Simulation summary

When trigonal Hf<sub>3</sub>Se<sub>5</sub>Te [#156] is calculated with r²SCAN+D3(BJ), the formation energy per atom is -1.46 eV atom⁻¹.

We ran DFT (LDA) on trigonal In<sub>2</sub>AsSb [#156] (remark: doubtful: it includes the strain energy of another functional's geometry) and found that its formation energy per atom is -0.08 eV atom⁻¹.